With r²SCAN+D3(BJ), we obtain for HfPtSe4 [P2/m, No. 10] (+1% (100) biaxial strain) a maximum first-shell bond length around hafnium of 2.674 angstrom and a (100) out-of-plane strain of -0.897 %.
Calculations on ordered Hf0.75Zr0.25O2 [P1, No. 1] (+1.5% (001) biaxial strain) with r2SCAN yield a maximum first-shell bond length around hafnium of 2.260 angstrom and a (001) out-of-plane strain of -0.973 %.
With r2SCAN, we obtain for HfMo2N3 [C2/m, No. 12] (uniaxial strain ε = -1.6% along [010]) a maximum first-shell bond length around hafnium of 2.272 angstrom and an average transverse strain of 0.386 %.
Calculations on ordered Hf0.25Zr0.25Ti0.5O2 [Pm, No. 6] (uniaxial strain ε = -1% along [001]) with PBE yield a maximum first-shell bond length around hafnium of 2.134 angstrom and an average transverse strain of 0.518 %.
With PBE, we obtain for ordered Hf0.75Ti0.25Si2 [C222, No. 21] (+2% (001) biaxial strain) a maximum first-shell bond length around hafnium of 3.368 angstrom and a (001) out-of-plane strain of -0.659 %.
Calculations on Hf2ZrSiSe8 [Amm2] (at 0.5 GPa) with PBE+D3(BJ) yield a maximum first-shell bond length around hafnium of 2.771 angstrom and a dilatation ΔV/V of -1.723 %.
Calculations on Ti5HfCN5 [Cm, No. 8] (uniaxial strain ε = -1% along [100]) with PBE yield a maximum first-shell bond length around hafnium of 2.200 angstrom and an average transverse strain of 0.186 %.
With LDA, we obtain for HfVNb2N4 [P2/m] (+0.8% biaxial strain in the (100) plane) a maximum first-shell bond length around hafnium of 2.167 angstrom and a (100) out-of-plane strain of -0.838 %.
With PBEsol, we obtain for Sn2HfGeSi2N8 [Cm] (-1.6% uniaxial strain along [001]) a maximum first-shell bond length around hafnium of 2.218 angstrom and an average transverse strain of 0.344 %.
With PBEsol, we obtain for ordered Hf0.5Zr0.5O2 [Pmmn, No. 59] (-1% (001) biaxial strain) a maximum first-shell bond length around hafnium of 2.052 angstrom and a (001) out-of-plane strain of 0.451 %.
Calculations on Hf3Zr4Sn [Pmm2, No. 25] with PBE yield a maximum first-shell bond length around hafnium of 3.251 angstrom.
With r2SCAN, we obtain for CaHf2O5 [Cmcm, No. 63] (-1.5% (001) biaxial strain) a maximum first-shell bond length around hafnium of 2.283 angstrom and a (001) out-of-plane strain of 1.305 %.
Calculations on ordered Hf0.5Ti0.5O2 [Pmn2_1, No. 31] (uniaxial strain ε = -3% along [010]) with PBEsol yield a maximum first-shell bond length around hafnium of 2.090 angstrom and an average transverse strain of 0.634 %.
With PBE, we obtain for ZrSnHf2Si4O16 [Immm] a maximum first-shell bond length around hafnium of 2.116 angstrom.
Calculations on Hf2TiSnO8 [Immm, No. 71] (uniaxial strain ε = +0.75% along [010]) with PBEsol yield a maximum first-shell bond length around hafnium of 2.085 angstrom and an average transverse strain of -0.118 %.
Calculations on ordered Hf0.5Ti0.5NiSn [Pmn2_1, No. 31] (+3% (100) biaxial strain) with PBE yield a maximum first-shell bond length around hafnium of 2.724 angstrom and a (100) out-of-plane strain of -2.115 %.